Calculated properties

Sr2SnO2S2 in C2/m, No. 12 was studied in r²SCAN, where its maximum polar-mode LO frequency ωLO equals 672 cm^-1.
MgSiAsP in I212121, No. 24 was studied in r²SCAN, where its maximum polar-mode LO frequency ωLO equals 492 cm^-1.
Within r²SCAN, cadmium metavanadate (CdV2O6) in C2/m, No. 12 is found to have a maximum polar-mode LO frequency ωLO of 1038 cm^-1.
Within r²SCAN, Ba3SrSn4O12 in Pmmm, No. 47 is found to have a maximum polar-mode LO frequency ωLO of 755 cm^-1.